tetragonal Zn2Ir2La [P4/mmm] | DFT-r2SCAN | elastic constant (C11): 194 GPa | elastic constant (C12): 57.7 GPa | elastic constant (C13): 117 GPa | elastic constant (C33): 242 GPa | elastic constant (C44): 20.1 GPa | elastic constant (C66): 25.1 GPa
orthorhombic ScAgBaTe3 [Cmcm] | r²SCAN+rVV10 | elastic constant (C44): 15.0 GPa | elastic constant (C55): 24.1 GPa | elastic constant (C66): 32.4 GPa
CoTe6O13 [P-1] | r²SCAN+U | elastic constant (C45): -0.6 GPa | elastic constant (C46): 4.2 GPa | elastic constant (C56): 9.8 GPa
Ni4AlGe3 [Cm] | DFT-r2SCAN | elastic constant (C46): -9.2 GPa